Boltzmann equation in r2SCAN gives Sc2SiTe (space group R-3m, rhombohedral) (remark: without scattering by electrons; metallic, and in good metals electrons carry most of the heat; the lattice part leaves out scattering by electrons, so may be too high) a κe at 300 K (Wiedemann–Franz, r2SCAN) of 34.00 W m⁻¹ K⁻¹, a r2SCAN Boltzmann-transport lattice thermal conductivity anisotropy (highest/lowest direction) at 300 K of 1.03, a lowest directional κL at 300 K (r2SCAN, phonon BTE) of 8.75 W m⁻¹ K⁻¹ and an average lattice thermal conductivity at 300 K from the Boltzmann transport equation with r2SCAN of 8.94 W m⁻¹ K⁻¹.
Boltzmann equation in the hybrid HSE06 predicts that Nb3N2 (space group R-3c, rhombohedral) (remark: without scattering by electrons; metallic, and in good metals electrons carry most of the heat; the lattice part leaves out scattering by electrons, so may be too high) has a κe at 300 K (Wiedemann–Franz, r2SCAN) of 16.00 W m⁻¹ K⁻¹, a max-to-min anisotropy ratio of the phonon thermal conductivity at 300 K from HSE06 BTE calculations of 1.03, a lowest directional lattice thermal conductivity at 300 K from the Boltzmann transport equation with HSE06 of 65.01 W m⁻¹ K⁻¹ and a Tr(κph)/3 at 300 K at the HSE06 level of 66.2 W m⁻¹ K⁻¹.